First-principles data

DFT-PBEsol run on Ti6NbV2Zn3 (space group Cmmm) finished: volume per atom = 15.2 Å³/atom
DFT-r2SCAN run on Ti2O (space group Cmcm) finished: calculated bandgap energy = 0.00 eV
EAM (force field) run on Ti3Mo2Al (space group P4/mmm) (remark: doubtful: it relaxed to a cell whose proportions differ from the given one's by over 8%) finished: elastic stiffness constant C44 = 77.46 GPa, Poisson's ratio (Hill) = 0.318, isotropic aggregate VP = 5.811 km s⁻¹, transverse sound velocity vt of the polycrystalline aggregate = 3.001 km s⁻¹, Debye temperature derived from elastic moduli = 390.0 K
MS-B86bl run on SrCa2LaIr (space group P4/mmm) finished: calculated bandgap energy = 0.00 eV